First-principles data

tetragonal indium gallium aluminum antimonide In<sub>2</sub>GaAlSb<sub>4</sub> (P-4m2, No. 115), cadmium dopant on an indium site (Cd<sub>In</sub>) (site 2 of 3), 1 in every 8 substituted
functional: r2SCAN
lattice parameter along the a axis: 4.464 Å
lattice parameter c: 25.67 Å
⟨d<sub>NN</sub>⟩ (dopant site, 4-fold coordination): 2.805 Å
change in average atomic volume: -0.290 %

trigonal Hf4 S5 Se5 Zr1 (P3m1, No. 156), iodine dopant on a sulfur site (I<sub>S</sub>) (site 2 of 5), 1 in every 15 substituted
functional: rVV10
remark: doubtful
cell spin magnetic moment: 0.477 μ_B
largest on-site spin moment: 0.066 μ_B